Crystal & System & Method & Remark & Gibbs energy barrier at 25 °C (largest rise from the reactants or any minimum reached first) [kJ/mol] & Log10 of the Eyring rate per bond in s⁻¹ (25 °C, 1 mol/L of etchant) \\
\hline
aqueous OH⁻ attack breaking the Si-O bond of Si(OSiH$_3$)$_2$(OH)-OH (SiO$_2$ cluster model) & associative attack at 1 molar etchant, with 3 more water molecules included explicitly & r2SCAN-D4/SMD//B3LYP-D4 & this method missed its lab check & 58.4 & 2.6 \\